| Crystal | Symmetry | Functional | Result |
|---|---|---|---|
| Na9Cu7O8 | Amm2 | r2SCAN+U | density 3.51 g/cm³; energy above competing phases 12 meV/atom |
| TlLa2I2 | R-3m | r²SCAN | net moment 0.00 μB per atom |
| Mg4Te3I2 | I-4m2 | HSE06 | calculated least direct gap 3.58 eV |
| LaMgPt | P-62m | r²SCAN | net moment 0.00 μB per atom |